clean W(110) surface, reaction HfCp(NMe2)3 → C11H22HfN3* + H* (by C-H scission; HfCp(NMe2)3 = (cyclopentadienyl)tris(dimethylamido)hafnium) at a full inhibitor layer of butanal (bound by butanal → C4H7O* + ½ H2; 4.0 per nm²), 1.48 nm² periodic slab, gas held at 10 Pa by transition-state theory on optB88-vdW//r²SCAN+rVV10 (remark: not checked against measurements; a product has no bond to the surface, and might desorb; with estimated vibrations) → log10 kr (reverse reaction, kr in s⁻¹) at 250 °C -1.0